Crystal & Space group & System & Theory & Remark & Result \\
\hline
Si & - & Nb$_{\mathrm{Si}}$ center, charge +1, atom: Si with 4 Si at 2.36 to 2.43 Å and 1 Nb at 3.12 Å, 3.1 Å from the defect & HSE06 ΔSCF on r2SCAN geometries & such values missed their lab check; one k-point can split like atoms by about 0.3 eV; the frozen core may make Si's shifts 10 to 20% too large & core-level Si 2p binding-energy shift (relative to the perfect crystal) 0.47 eV \\
α-Al$_2$O$_3$ & R$\bar{3}$c, rhombohedral & Mg$_{\mathrm{Al}}$-Vac$_{\mathrm{O}}$, charge 0, spin 1/2, about C1 symmetry, nucleus: Al with 5 O at 1.79 to 1.98 Å, 3.72 Å from the atom with the most spin & HSE06 & - & quadrupole coupling eQVzz/h of ²⁷Al 5.75 MHz; field-gradient asymmetry η 0.24; net spin on the atom (in its Voronoi cell) 0.104 electrons; net s spin on the atom (in its PAW sphere) 0.004 electrons; net p spin on the atom (in its PAW sphere) 0.010 electrons; net d spin on the atom (in its PAW sphere) 0.007 electrons \\
unsupported (100) nanosheet comprising 6 cationic layers of orthorhombic Pbcn-Hf$_{0.5}$Zr$_{0.5}$O$_2$ & - & hkl relative to a 4.9 Å × 5.7 Å × 5.2 Å cell, alternating Hf and Zr cation planes, unpassivated & HSE06 on r2SCAN+rVV10 geometries & not checked against measurements; the k-mesh can miss a band edge & ionisation energy (mean of both faces) 8.33 eV; electron affinity (mean of both faces) 2.75 eV; theoretical band gap (counting any surface states) 5.58 eV \\
F on O's site in a stack of amorphous SiO$_2$ between Mo(110) electrodes with 1.8 more O per nm² & - & 2-fold Si-coordinated site in a-SiO$_2$, 9.1 Å from the electrode's outermost plane at interface 1, 8.9×10¹³ cm⁻² & r2SCAN & one site in one model; includes a wider rearrangement of the stack; a lone defect's would differ; not checked against measurements & formation energy at the electrode's Fermi level (against F2 molecules and O2 molecules) 2.21 eV \\
substitutional tin (Sn_Ga) with additional hydrogen near the a-Al$_2$O$_3$/a-InGa$_3$Zn$_2$O$_8$ heterointerface & - & 0.7 Å into the a-InGa$_3$Zn$_2$O$_8$ from interface 1 & HISS & one site in one model; one charge is only metastable; the glass itself may hold the carrier; an unsure charge correction; the same calculation in HSE06 missed its lab check & transition level above valence band of amorphous InGa3Zn2O8 (+2/+1) 4.16 eV \\
amorphous 3:2:1 indium-gallium-zinc oxide & - & O atom (bonded to 2 In, 1 Ga and 1 Zn at 1.95 to 2.19 Å), pristine, quenched model 2 & LAK on r2SCAN geometries & such values missed their lab check; a learned potential made the glass & quadrupole coupling C_Q of ¹⁷O 1.64 MHz \\
TiO$_2$:Y,H (rutile, 1 Y_Ti + 1 H_i in 8 f.u.) & - & lowest in energy of the configurations sampled, zero-stress P1 structure, undistorted rutile axes a ≤ b, monodomain at 0 K with strain held fixed & r2SCAN+rVV10 with PBEsol's Born charges and ε∞ & this method missed its lab check; the cell is polar, so this may be a frozen ferroelectric's response; undoped rutile TiO2 comes out much too soft & permittivity between fields of ±1 MV/cm (along c) 71.6; polarization induced by 1 MV/cm (along c, in the stiffer sense) 6.09 μC/cm²; energy density stored at 1 MV/cm (along c, in the stiffer sense) 3.01 J/cm³; polarization induced by 1 MV/cm (along c, in the softer sense) 6.41 μC/cm²; energy density stored at 1 MV/cm (along c, in the softer sense) 3.23 J/cm³ \\
bare Pt(111) versus amorphous HfO2 with 6.7 OH per nm² & - & initial uptake of MoO2Cl2 after the inhibitor 3-hexyne (100 Pa; a layer with a one-molecule gap in each cell wherever it stays), precursor at 10 Pa & transition-state theory on r2SCAN+rVV10 (no better than guessing on published processes) & this method missed its lab check on sticking probabilities; first steps on ideal surfaces, not a film's selectivity; one patch of a glass that a learned potential made; the limits are for a further step that takes 1 s or no time; this approach missed its lab check on selectivity; uptake on Pt(111) is rough & lower limit of log10 of the uptake rate on Pt(111) over that on HfO2 (250 °C) -2.7; lower limit of log10 of the uptake rate on Pt(111) over that on HfO2 (400 °C) -5.9; lower limit of log10 of the uptake rate on Pt(111) over that on HfO2 (550 °C) -7.9; upper limit of log10 of the uptake rate on Pt(111) over that on HfO2 (250 °C) 0.0; upper limit of log10 of the uptake rate on Pt(111) over that on HfO2 (400 °C) 0.0; upper limit of log10 of the uptake rate on Pt(111) over that on HfO2 (550 °C) 0.0 \\
CHCHCHCHC adsorbed on the Si-terminated TiSi(210) surface (b < c < a) & - & - & rev-vdW-DF2 & - & shortest bond from adsorbate C to surface Si 1.87 Å; shortest bond from adsorbate C to surface Ti 2.01 Å; longest C-C bond length within the adsorbate 1.44 Å; longest C-H bond length within the adsorbate 1.12 Å \\
WO$_2$Cl$_2$* + SiI$_3$* -> WO$_2$Cl* + SiClI$_3$* on Si-terminated tetragonal WSi$_2$ (112) & - & - & optB88-vdW//rev-vdW-DF2 & this method puts whole depositions too far uphill; an adsorbate has partly split & reaction energy (each species adsorbed separately) 0.46 eV \\
tetragonal Mo1 Si2 & I4/mmm, tetragonal & C11b-type, under negative hydrostatic pressure & r2SCAN & - & hydrostatic tensile stress (at 0.8% mean linear strain) 4.91 GPa; hydrostatic tensile stress (at 2% mean linear strain) 11.3 GPa; hydrostatic tensile stress (at 4% mean linear strain) 19.6 GPa; hydrostatic tensile stress (at 6% mean linear strain) 25.4 GPa; hydrostatic tensile stress (at 8% mean linear strain) 29.4 GPa; hydrostatic tensile stress (at 10% mean linear strain) 31.8 GPa \\
Ta & Im-3m & F migration by the interstitial mechanism, under 1 bar of F2, as if the solution stayed dilute and no compound formed & PBEsol + harmonic transition-state theory on rescaled r2SCAN geometries and vibrations & not checked against measurements; beyond the dilute limit, so only a formal value & log10 of the permeability in atoms/(m s) (100 °C) 29.0; log10 of the permeability in atoms/(m s) (400 °C) 24.1; log10 of the permeability in atoms/(m s) (800 °C) 21.9 \\
substitutional C on the Se site in freestanding 2H-MoSe$_2$ monolayer & - & - & r2SCAN+rVV10 with spin–orbit coupling & such values missed their lab check & transition level above valence band (0/-1) 1.08 eV; transition level below conduction band (0/-1) 0.38 eV; transition level relative to the vacuum level (0/-1) -4.40 eV; transition level above valence band (-1/-2) 2.05 eV; transition level below conduction band (-1/-2) -0.59 eV; transition level relative to the vacuum level (-1/-2) -3.43 eV \\
the gas-phase protolysis HfCl4 + N2H4 → Hf(NH2NH)Cl3 + HCl & - & - & ωB97M-V//ωB97X-D3(BJ) & - & Eckart tunneling factor at the highest transition state (100 °C) 1; Eckart tunneling factor at the highest transition state (200 °C) 1; Eckart tunneling factor at the highest transition state (300 °C) 1; Eckart tunneling factor at the highest transition state (400 °C) 1 \\
amorphous 5:1:6 indium-gallium-zinc oxide & - & O atom (bonded to 2 In and 1 Ga; 3.07 Å from the defect) at an O vacancy holding one H (charge -1; as H on metal; the missing O was bonded to 4 In; nearest metals In at 1.7 Å, In at 2.2 Å, In at 2.3 Å, In at 2.6 Å and In at 3.7 Å) & r2SCAN & such values missed their lab check; a learned potential made the glass; it may ionize in a larger cell; metals trap two of the electrons, and in HSE06 such forms are almost never as stable as charge +1 & quadrupole coupling C_Q of ¹⁷O 2.56 MHz; field-gradient asymmetry η 0.38 \\
amorphous 4:2:3 indium-gallium-zinc oxide & - & O atom (bonded to 1 In, 1 Ga and 1 Zn; 3.67 Å from the defect) at interstitial H (charge -1; as H on metal; nearest metals In at 1.8 Å, Zn at 1.8 Å, Ga at 2.8 Å, In at 2.9 Å and Zn at 3.0 Å) & LAK on r2SCAN geometries & such values missed their lab check; a learned potential made the glass; usually not the lowest form at this charge & quadrupole coupling C_Q of ¹⁷O 3.97 MHz \\
first transition state in the aqueous cleavage of the Si-O bond of SiH(OH)2-OSiH3 (a cluster model of hydrogen silsesquioxane) by water & - & 3 further explicit waters, in pure water, associative path; at this point: Si-O forms and 2 H transfers & B3LYP-D4/C-PCM & - & Si-O distance (bond to the leaving group) 1.757 Å; magnitude of the imaginary frequency 690 cm-1; Si-O distance (forming bond) 1.823 Å; angle between the forming bond and the bond to the leaving group 178 degrees \\
organosilicate glass (SiCOH) with two methyl groups to three Si & - & - & HSE06 on r2SCAN+rVV10 cells & the glass is a bond-switching model & theoretical gap with tail states 7.13 eV \\
a free-standing (100) film of 6 cation layers cut from polar orthorhombic (Pca21) ZrO2 & - & polar axis c, 1×2 cell, bare, doped with 2 N for O and 1 O vacancy per 51 Å² cell, dopants in the outermost cation layer & r2SCAN+rVV10 & this method missed its lab check; the doped film is only metastable; the doped film is only metastable with the dopants in the middle & segregation energy from the film's middle (negative if favorable) -0.332 eV per N \\
gas-phase reaction Y(OMe)3 + H2O → Y(OH)(OMe)2 + MeOH & - & - & transition-state theory on PBE0-D3(BJ) & not checked against measurements; the saddle lies below the separated products; the reactants first form a complex; the barrier from the reactants' complex may be much higher & log10 of the rate per molecule in s⁻¹ under 100 Pa of the co-reactant (200 °C) 6.5; log10 of the rate per molecule in s⁻¹ under 100 Pa of the co-reactant (300 °C) 6.7; log10 of the rate per molecule in s⁻¹ under 100 Pa of the co-reactant (400 °C) 6.8 \\
gallium zinc oxide (amorphous, 1 Ga per 1 Zn) & - & O atom (bonded to 2 Ga and 1 Zn at 1.79 to 2.37 Å), pristine, quenched model 1 & r2SCAN & such values missed their lab check; a learned potential made the glass & quadrupole coupling C_Q of ¹⁷O 4.07 MHz; field-gradient asymmetry η 0.86 \\
H2 adsorbed on bare W(110) & - & coverage 0.88 per nm², intact & RPBE & the same calculation in r2SCAN+rVV10 missed its lab check; partly dissociated, with a bond stretched by over 18%; at best metastable, as a reacted form is lower in r2SCAN+rVV10 & adsorption energy (negative if bound) -0.26 eV \\
clean cobalt (0001) surface & - & reaction [C5H7O2]* + Hf(NMe2)4 → NMe2* + [C5H7O2]Hf(NMe2)3* (Hf(NMe2)4 = tetrakis(dimethylamido)hafnium) at a full inhibitor layer of acetylacetone (enol) (bound by Hacac → C5H7O2* + ½ H2; 2.7 per nm²), less one molecule per cell,, supercell area of 1.47 nm² & rev-vdW-DF2//r2SCAN+rVV10 & not checked against measurements & reaction energy (from the separated reactants to the adsorbed products) -0.69 eV \\
amorphous InGaZnO$_4$ cooled from the melt at 3 K/ps & - & O atom (bonded to 2 In, 1 Ga and 1 Zn at 2.01 to 2.19 Å), pristine, quenched model 4 & r2SCAN with semicore states & such values missed their lab check; a learned potential made the glass & quadrupole coupling C_Q of ¹⁷O 2.14 MHz \\
OH-terminated amorphous TiO$_2$ (4.1 OH nm⁻²) & - & reaction C5H13O2Si* + H2O → C5H14O3Si + H* at a full inhibitor layer of trimethoxy(propyl)silane (bound by Si(nPr)(OMe)3 + H* → SiC5H13O2* + CH4O; 2.0 per nm²), supercell area of 1.46 nm² & ωB97M-V//r2SCAN+rVV10 & r2SCAN+rVV10 missed its lab check on layers' densities and losses; one patch of a glass that a learned potential made; the reference surface relaxed to a lower form & activation barrier (from the adsorbed state) 1.89 eV; transition-state energy (relative to the separated reactants) 1.00 eV; reaction energy (from the separated reactants to the adsorbed products) 0.19 eV; reaction energy (from the separated reactants to the separated products) 1.37 eV; desorption energy of the gaseous product 1.18 eV \\
clean copper (111) surface & - & reaction [CH2O3S]H* + RuO4 → [CH2O3S]ORuO2(OH)* at a full inhibitor layer of methanesulfonic acid (bound by MeSO3H → CH3SO3* + ½ H2; 5.4 per nm²), supercell area of 1.48 nm² & rev-vdW-DF2//r2SCAN+rVV10 & not checked against measurements; an unconfirmed saddle; the adsorbed precursor is ionized, so this holds only at about one per cell; the reference layer relaxed to a lower form & activation barrier (from the adsorbed state) 1.49 eV \\
bare Ru(0001) & - & reaction Si(OH)(OtBu)3 → Si(OtBu)3* + OH* (Si(OH)(OtBu)3 = tris(tert-butoxy)(hydroxy)silane), 1.01 nm² cell & r2SCAN+rVV10 & not checked against measurements & reaction energy (from the separated reactants to the adsorbed products, with the surface annealed) -2.10 eV \\
m-HfO$_2$ & - & Mg$_{\mathrm{Hf}}$ center, charge -1, spin 1/2, about C1 symmetry, nucleus: Mg with 6 O at 2.02 to 2.25 Å, part of the defect, 2.17 Å from the atom with the most spin & HSE06 & this charge is never the stable one; the isotropic part lacks core polarization & isotropic ²⁵Mg hyperfine coupling a 1.96 MHz; axial ²⁵Mg hyperfine coupling b (A∥ = a + 2b) -0.25 MHz \\
gaseous TiCl2Br & - & name: bromodichlorotitanium & ωB97X-D3(BJ) & - & Ti-Cl distance (center to ligand) 2.188 Å; Ti-Br distance 2.337 Å; Br-Ti-Cl angle 120 degrees; Cl-Ti-Cl angle 120 degrees \\
O DB with three Hf back bonds near the amorphous HfO$_2$/monolayer MoS$_2$ interface & - & 2.0 Å into the a-HfO$_2$ from interface 1 & r2SCAN+rVV10 & one site in one model; the glass itself may hold the carrier; the carrier is trapped on other atoms nearby; the same calculation in HSE06 missed its lab check & transition level above valence band of monolayer MoS2 (0/-1) 0.04 eV \\
gas-phase dissociation GaH3(NMe3)⁺ → GaH3⁺ (as loosely held pieces) + NMe3 & - & - & ωB97M-V//ωB97X-D3(BJ) & not checked against measurements & dissociation energy at 0 K 2.58 eV \\
orthorhombic Pca2_1 ZrO$_2$ with Al and Si on 6.25% and 3.12% of the cation sites and compensating V_O on 1.56% of the O sites & - & fully relaxed Zr$_{29}$Al$_2$SiO$_{63}$ supercell, one special quasi-random structure & r2SCAN+rVV10 & the polar phase is strongly distorted & density 5.811 g/cm³; effective polar phonon frequency 268 cm-1 \\